Calculated properties

Formula & Case & Method & Remark & Difference in log10 uptake rate between Si$_{3}$N$_{4}$ and SiO$_{2}$ (150 °C, first minus second) & Difference in log10 uptake rate between Si$_{3}$N$_{4}$ and SiO$_{2}$ (250 °C, first minus second) & Difference in log10 uptake rate between Si$_{3}$N$_{4}$ and SiO$_{2}$ (350 °C, first minus second) \\
\hline
amorphous Si$_{3}$N$_{4}$ with 4.3 NH$_{2}$ and 4.3 NH per 100 Å² versus amorphous SiO$_{2}$ with 4.1 OH per 100 Å² & initial uptake of HfCl4 with no inhibitor, precursor pressure of 10 Pa & transition-state theory on rev-vdW-DF2//r²SCAN+rVV10 (no better than guessing on published processes) & this method missed its lab check on sticking probabilities; first steps on ideal surfaces, not a film's selectivity; one patch of a glass that a learned potential made; the slab has a lower form; this approach missed its lab check on selectivity; uptake on Si3N4 may be too high & 0.1 & 0.4 & 1.0 \\